DFT results

r2SCAN+rVV10 predicts that a surface Si atom (bonded to 3 N, and to C of the adsorbate; 0.4 Å above the adsorbate-free surface's top heavy atom) beside intact adsorbed acetic acid on bare β-Si3N4 (10-10) surface (adsorption density 0.76 nm⁻²) (remark: at best metastable, as a reacted form is lower; a bond of the surface opens) has a min. Si-N bond distance of 1.71 Å, a largest bond length d(Si–N) of 1.75 Å and a d(Si–C_ads) of 1.94 Å.